DFT results

wurtzite AlN with Dy on 33.3% of the cation sites, stress-free, one quasi-random Al32Dy16N48 cell, lowest unconstrained path found for polarization reversal in 48 formula units / r2SCAN+rVV10 (remark: 4f levels left out) / volume per cation at the transition state: 25.61 Å³ / transition-state c/a ratio: 1.600 / calculated bandgap energy (at the transition state): 2.91 eV
wurtzite Al0.75Sc0.25N with Hf on 6.25% of the cation sites and compensating vacancies on 2.08% of the cation sites, stress-free, one quasi-random Al32Sc12Hf3N48 cell, lowest unconstrained path found for polarization reversal in 48 formula units / r2SCAN+rVV10 / volume per cation at the transition state: 22.85 Å³ / transition-state c/a ratio: 1.457 / calculated bandgap energy (at the transition state): 2.78 eV
Pca2₁ HfO2 with 6.25% Al on cation sites, compensated by vacancies on 1.56% of O sites, (111) film, -1% biaxial strain, Hf30Al2O63 SQS cell, homogeneous polarization switching via Pbcm with O crossing the cation planes / r2SCAN+rVV10 / volume per cation at the transition state: 31.92 Å³ / calculated bandgap energy (at the transition state): 3.99 eV
Pca2₁ HfO2 with 6.25% Sc on cation sites, compensated by vacancies on 1.56% of O sites, zero external stress, single Hf30Sc2O63 SQS cell, concerted ferroelectric switching by O migration across the cation layers via Pbcm / r2SCAN+rVV10 / volume per cation at the transition state: 32.45 Å³ / calculated bandgap energy (at the transition state): 3.80 eV
Hf0.5Zr0.5O2 (Pca2₁) doped with C at 3.12% of the cation sublattice, σ = 0, single SQS configuration, Zr16Hf15CO64 / r2SCAN+rVV10 / unit-cell volume per cation site: 33.55 Å³ / mean polar off-site displacement of the anion sublattice from fluorite: 0.274 Å
polar orthorhombic (space group No. 29) ZrO2 co-substituted with Al (3.12% of cation sites) and Ga (3.12% of cation sites) plus compensating O-site vacancies (1.56% of O sites), fully relaxed, one Zr30AlGaO63 SQS, lowest unconstrained polarization switching pathway found for 32 f.u. / r2SCAN+rVV10 / volume per cation at the transition state: 33.82 Å³ / calculated bandgap energy (at the transition state): 3.94 eV
wurtzite AlN with 25% Mg and 12.5% Ta on the cation sublattice, zero stress, single Al30Mg12Ta6N48 SQS, homogeneous polarization switching via the nonpolar h-BN-like phase / r2SCAN+rVV10 / volume per cation at the transition state: 21.62 Å³ / transition-state c/a ratio: 1.335 / calculated bandgap energy (at the transition state): 1.68 eV
Pca21-phase HfO2 in which Ce fills adjacent cation planes normal to a in turn, on 12.5% of the cation sites, σ = 0, Hf28Ce4O64 supercell / r2SCAN+rVV10 / unit-cell volume per cation site: 34.08 Å³ / mean polar off-site displacement of the anion sublattice from fluorite: 0.282 Å
polar orthorhombic (Pca21) HfO2 with Sn on 18.8% of the cation sites, stress-free, one quasi-random Hf26Sn6O64 cell, uniform polarization reversal through the tetragonal structure / r2SCAN+rVV10 (remark: the tetragonal structure is distorted) / volume per cation at the transition state: 33.54 Å³ / calculated bandgap energy (at the transition state): 4.34 eV
Be/Hf co-doped zinc-blende AlN (4.17% Be and 4.17% Hf, as fractions of cation sites), σ = 0, single SQS configuration, Al44Be2Hf2N48 / r2SCAN+rVV10 / unit-cell volume per cation site: 20.96 Å³
HfO2 (Pca2₁) doped with C at 3.12% of the cation sublattice, σ = 0, single SQS configuration, Hf31CO64 / r2SCAN+rVV10 / unit-cell volume per cation site: 33.14 Å³ / mean polar off-site displacement of the anion sublattice from fluorite: 0.274 Å
rock-salt phase of GaN containing 12.5 at.% Be (cation basis) with a compensating N-site vacancy fraction of 4.17%, σ = 0, single SQS configuration, Ga42Be6N46 / r2SCAN+rVV10 / unit-cell volume per cation site: 18.75 Å³
Pca2₁ ZrO2 with 3.12% Mg on cation sites, compensated by vacancies on 1.56% of O sites, (001) film, biaxial strain ε = -1%, one quasi-random cation arrangement in a Zr31MgO63 cell / r2SCAN+rVV10 / unit-cell volume per cation site: 33.43 Å³ / mean polar off-site displacement of the anion sublattice from fluorite: 0.282 Å / in-plane film stress, averaged over the two in-plane directions (tensile > 0): -4.6 GPa
polar Pca2₁ phase of ZrO2 with 6.25 cat.% La and 6.25 cat.% Ta, (001) film, biaxial strain ε = 0%, one quasi-random cation arrangement in a Zr28La2Ta2O64 cell / r2SCAN+rVV10 / unit-cell volume per cation site: 34.48 Å³ / mean polar off-site displacement of the anion sublattice from fluorite: 0.279 Å / in-plane film stress, averaged over the two in-plane directions (tensile > 0): 0.0 GPa
polar o-phase (Pca21) HfO2 containing uncompensated O vacancies at a site concentration of 3.12%, (001) thin film biaxially strained by 0%, Hf32O62 simulation cell / r2SCAN+rVV10 / unit-cell volume per cation site: 32.95 Å³ / mean polar off-site displacement of the anion sublattice from fluorite: 0.302 Å / in-plane film stress, averaged over the two in-plane directions (tensile > 0): 0.0 GPa
tetragonal (P42/nmc) HfO2 with La on 6.25% of the cation sites, Gd on 6.25% of the cation sites and compensating vacancies on 3.12% of the O sites, stress-free, one quasi-random Hf28La2Gd2O62 cell / r2SCAN+rVV10 (remark: the tetragonal cell is distorted, and is tetragonal only on average) / unit-cell volume per cation site: 33.90 Å³
wurtzite GaN with Yb on 16.7% of the cation sites, stress-free, one quasi-random Ga40Yb8N48 cell, uniform polarization reversal through the layered hexagonal structure / r2SCAN+rVV10 (remark: 4f levels left out) / volume per cation at the transition state: 23.64 Å³ / transition-state c/a ratio: 1.378 / calculated bandgap energy (at the transition state): 1.61 eV
Pca2₁ HfO2 with 3.12% Ba on cation sites, compensated by vacancies on 1.56% of O sites, (001) film, biaxial strain ε = -1%, one quasi-random cation arrangement in a Hf31BaO63 cell / r2SCAN+rVV10 / unit-cell volume per cation site: 32.97 Å³ / mean polar off-site displacement of the anion sublattice from fluorite: 0.298 Å / in-plane film stress, averaged over the two in-plane directions (tensile > 0): -4.7 GPa
Nb-doped polar orthorhombic (Pca2_1) Hf0.5Zr0.5O2 with Nb on 12.5% of the cation sites and compensating vacancies on 3.12% of the cation sites, stress-free, one SQS (Zr14Hf13Nb4O64), homogeneous switching, polar layers become spacers and spacers become polar / r2SCAN+rVV10 (remark: the band's highest image may be no saddle) / volume per cation at the transition state: 33.76 Å³ / calculated bandgap energy (at the transition state): 3.46 eV
Ni-substituted Pbca ZrO2 (antipolar orthorhombic), Ni/(all cations) = 6.25%, compensating O vacancy site fraction = 3.12%, σ = 0, single SQS configuration, Zr30Ni2O62 / r2SCAN+rVV10 / unit-cell volume per cation site: 33.54 Å³ / total magnetization of the cell, spin only, initialized ferromagnetically: 4 Bohr magnetons
HfO2 (Pca2₁) doped with Ti at 3.12% of the cation sublattice, stress-free, one SQS (Hf31TiO64), homogeneous switching, polar layers become spacers and spacers become polar / r2SCAN+rVV10 / volume per cation at the transition state: 34.99 Å³ / calculated bandgap energy (at the transition state): 3.87 eV
layered hexagonal (held flat) Al0.75Sc0.25N with In on 8.33% of the cation sites, stress-free, one quasi-random Al32Sc12In4N48 cell / r2SCAN+rVV10 / unit-cell volume per cation site: 22.03 Å³ / ratio of lattice constants c/a: 1.260
B3-type Ga0.75Sc0.25N with In at 8.33% cation-site occupancy, σ = 0, single SQS configuration, Ga32Sc12In4N48 / r2SCAN+rVV10 / unit-cell volume per cation site: 24.70 Å³
wurtzite AlN with 16.7% Ca and 8.33% V on the cation sublattice, σ = 0, single SQS configuration, Al36Ca8V4N48 / r2SCAN+rVV10 / unit-cell volume per cation site: 22.85 Å³ / ratio of lattice constants c/a: 1.584 / mean u parameter: 0.3841